HSE06 + SOC predicts that an amorphous Ti0.33Si0.67 contact on Si (sample 1) with As in place of the Si atom at site 12 in the film (adjacent to 4 Ti and 4 Si) has an impurity segregation energy from the bulk of -0.54 eV and a ΔΦ_Bn of 0.005 eV.